With PET-OMat-S (machine-learned potential), we obtain for CuCo2Sn2 in Pmma, no. 51 a G_VRH of 57.15 GPa, a VRH-averaged elastic modulus E of 149.4 GPa and a Poisson's ratio from the Hill-averaged bulk and shear moduli of 0.307.

Calculations on the (010) surface of GdSeO3Cl in Pnma (3.5 Å film) with DFT-HSE06 (remark: doubtful: it includes the strain energy of another functional's geometry) yield a surface energy per unit area of 0.42 J/m2.

Calculations on Zn7S3Te2Se2 in Imm2, no. 44 with mBJ yield a computed bandgap of 1.94 eV.

Calculations on Sn6Te4Se in C2, no. 5 with PET-OMAD-S (machine-learned potential) yield a bulk modulus B_0 of 35 GPa.